First-principles data

Within LDA, TiZr₂O₆ [Immm] (P = 7.5 GPa) is found to have a calculated band gap of 1.82 eV.